{"compound": "YCrB4", "space_group": "#55", "system": "(110)-oriented surface", "method": "r2SCAN+rVV10", "surface formation energy [J/m2]": 3.25}
{"compound": "HfTa2Sb", "space_group": "#131", "system": "(001)-oriented surface", "method": "r2SCAN+rVV10", "surface formation energy [J/m2]": 2.09}
{"compound": "24R-SiC", "space_group": "#160", "system": "(0001)-oriented surface", "experiment": "SiC (hexagonal, P63mc): mean surface energy = 3 J/m²", "method": "r2SCAN", "remark": "may be polar", "surface formation energy [J/m2]": 4.23}
{"compound": "ScAlO3", "space_group": "#160", "system": "(11-20)-oriented surface", "method": "r2SCAN", "surface formation energy [J/m2]": 1.46}
{"compound": "BaCdS2", "space_group": "#166", "system": "(10-14)-oriented surface", "method": "r2SCAN+rVV10", "surface formation energy [J/m2]": 0.42}
{"compound": "Mg2HfIr2Au", "space_group": "#123", "system": "(001)-oriented surface", "method": "PBEsol", "surface formation energy [J/m2]": 1.27}
{"compound": "CuBS2", "space_group": "#26", "system": "(110)-oriented surface", "method": "r2SCAN", "surface formation energy [J/m2]": 0.24}
{"compound": "YHf3S6", "space_group": "#12", "system": "(131)-oriented surface", "method": "r2SCAN+rVV10", "surface formation energy [J/m2]": 0.72}
{"compound": "beta-TaON", "space_group": "#14", "system": "(111)-oriented surface", "method": "r2SCAN", "surface formation energy [J/m2]": 1.57}
{"compound": "SrZn2Sb2", "space_group": "#129", "system": "(101)-oriented surface", "method": "r2SCAN+rVV10", "surface formation energy [J/m2]": 0.55}
{"compound": "Cr5C4N", "space_group": "#38", "system": "(001)-oriented surface, without spin polarization", "method": "PBEsol", "surface formation energy [J/m2]": 3.78}
{"compound": "MgSnP2", "space_group": "I-42d", "system": "(211) surface", "method": "r2SCAN", "surface formation energy [J/m2]": 0.88}
{"compound": "MnBe3", "space_group": "Pm-3m", "system": "(211) surface", "method": "PBEsol", "surface formation energy [J/m2]": 2.98}
{"compound": "AgGe2P3", "space_group": "#44", "system": "(011)-oriented surface", "method": "r2SCAN+rVV10", "surface formation energy [J/m2]": 0.80}
{"compound": "YMg4Cu", "space_group": "#65", "system": "(010)-oriented surface", "method": "r2SCAN", "surface formation energy [J/m2]": 0.91}
{"compound": "AgTiO(AsO4)", "space_group": "Pna21", "system": "(011) surface", "method": "r2SCAN+rVV10", "remark": "may be polar", "surface formation energy [J/m2]": 1.05}
{"compound": "Gd2Mn2Ni5Cu3", "space_group": "Cmc21", "system": "(010) surface", "method": "r2SCAN", "surface formation energy [J/m2]": 1.77}
{"compound": "Fe5Al3", "space_group": "Im-3m", "system": "(100) surface", "method": "r2SCAN", "surface formation energy [J/m2]": 2.02}
{"compound": "LiMn3Ge2Te6", "space_group": "R-3m", "system": "(01-18) surface", "method": "r2SCAN", "surface formation energy [J/m2]": 0.30}
{"compound": "Sr3Al2Si3O12", "space_group": "#230", "system": "(110)-oriented surface", "method": "r2SCAN", "surface formation energy [J/m2]": 1.35}
{"compound": "TaSb2", "space_group": "#12", "system": "(20-1)-oriented surface", "method": "r2SCAN", "surface formation energy [J/m2]": 0.80}
{"compound": "FeN", "space_group": "F-43m", "system": "(331) surface", "method": "r2SCAN", "remark": "may be polar", "surface formation energy [J/m2]": 1.75}
{"compound": "Cs4Al2O4(O2)", "space_group": "#2", "system": "(100)-oriented surface", "method": "r2SCAN", "surface formation energy [J/m2]": 0.10}
{"compound": "KAl2GeAs", "space_group": "P3m1", "system": "(01-11) surface", "method": "r2SCAN+rVV10", "surface formation energy [J/m2]": 0.55}